Simulation summary

HSE run on L21 AlNi2Hf(110) slab, t_film = 4.3 Å finished: density of states within about 0.2 eV of the Fermi energy = 0.686 states/eV per atom